First-principles data

Calculations on hexagonal CaY<sub>2</sub>PtAs<sub>3</sub> [P6<sub>3</sub>/mmc] (element: As) with r2SCAN, initial state alone yield a mean As 3d5/2 core-electron binding energy (CEBE) neglecting final-state effects of 39.23 eV and a site-to-site spread (max − min) of As 3d5/2 binding energies in the initial-state approximation of 1.81 eV.